m-zirconia, pair made of N incorporated on the O sublattice and an interstitial H atom, charge +1, spin 1/2, on the O site with 3 Zr at a mean 2.09 Å, about C1 symmetry, nucleus: Zr with 6 O at 2.05 to 2.23 Å and 1 N at 2.37 Å, 2.37 Å from the atom with the most spin by DD-PBE0 on HSE06 geometries (remark: this charge is never the stable one; the isotropic part lacks core polarization) -> axial hyperfine parameter b of ⁹¹Zr (defined by A∥ = a + 2b) -4.26 MHz